Relaxed structures from a DFT study of the gas-phase addition Ta((CH3)3CN)(N(CH3)2)3 + BCl3 → Ta(BCl2NC(CH3)3)(N(CH3)2)3Cl

They can include metastable forms and fragments. Learned potentials proposed many of the starting structures.

A free molecule (1 B, 10 C, 3 Cl, 27 H, 4 N and 1 Ta atoms, singlet), relaxed in ωB97X-D3(BJ):
46
pbc="F F F"
Ta -0.532 0.545 -0.223
C 2.418 -0.03 1.363
H 3.35 -0.156 1.934
H 2.015 0.966 1.592
H 1.701 -0.789 1.711
C 2.711 -0.165 -0.134
C 3.334 -1.547 -0.381
H 3.592 -1.695 -1.438
H 4.257 -1.651 0.211
H 2.644 -2.348 -0.079
C 3.695 0.951 -0.52
H 4.6 0.894 0.107
H 3.223 1.933 -0.372
H 4.006 0.869 -1.57
N 1.451 -0.009 -0.918
B 1.413 -0.001 -2.282
Cl 2.635 -0.38 -3.507
Cl -0.182 0.507 -3.002
C -0.315 -2.432 -0.346
H -0.909 -3.279 0.045
H 0.216 -2.773 -1.254
H 0.443 -2.177 0.405
N -1.174 -1.293 -0.632
C -2.293 -1.685 -1.47
H -1.935 -2.14 -2.411
H -2.93 -2.43 -0.958
H -2.903 -0.812 -1.728
C -3.435 1.094 0.096
H -4.3 0.828 -0.54
H -3.714 1.981 0.693
H -3.259 0.257 0.783
N -2.259 1.365 -0.721
C -2.538 2.35 -1.749
H -3.218 1.943 -2.521
H -1.614 2.686 -2.232
H -3.022 3.237 -1.301
C -0.349 1.372 2.699
H 0.098 2.242 2.209
H 0.37 0.967 3.433
H -1.245 1.707 3.253
N -0.72 0.344 1.727
C -1.32 -0.786 2.423
H -0.586 -1.262 3.1
H -2.17 -0.448 3.046
H -1.688 -1.535 1.715
Cl 0.437 2.788 -0.257

An intermediate (1 B, 10 C, 3 Cl, 27 H, 4 N and 1 Ta atoms, singlet), relaxed in ωB97X-D3(BJ):
46
pbc="F F F"
Ta 0.175 -0.721 0.202
C -0.255 1.905 -3.349
H -0.846 1.251 -4
H -0.603 2.939 -3.498
H 0.796 1.846 -3.659
C -0.416 1.555 -1.861
C -1.879 1.767 -1.445
H -2.013 1.548 -0.374
H -2.539 1.102 -2.02
H -2.19 2.81 -1.619
C 0.5 2.505 -1.077
H 1.556 2.259 -1.269
H 0.325 3.544 -1.395
H 0.314 2.445 0.001
N -0.051 0.135 -1.551
C 2.378 -1.772 1.975
H 1.554 -1.646 2.693
H 3.251 -1.217 2.366
H 2.644 -2.844 1.941
N 1.998 -1.284 0.662
C 3.073 -1.373 -0.317
H 3.954 -0.799 0.023
H 3.378 -2.424 -0.469
H 2.752 -0.975 -1.29
C -2.536 -2.047 0.1
H -2.611 -3.146 0.015
H -2.446 -1.64 -0.917
H -3.474 -1.666 0.545
N -1.394 -1.666 0.92
C -1.494 -2.139 2.288
H -2.427 -1.782 2.762
H -0.651 -1.77 2.891
H -1.493 -3.244 2.333
C -1.116 1.2 2.206
H -1.066 1.118 3.308
H -1.271 2.267 1.959
H -1.989 0.638 1.852
N 0.107 0.697 1.596
C 1.268 1.392 2.137
H 1.359 1.212 3.225
H 1.184 2.484 1.99
H 2.189 1.055 1.646
Cl -1.623 -1.185 -3.514
B -0.028 -0.908 -2.623
Cl 1.391 -0.837 -3.793
Cl 0.263 -2.589 -1.597
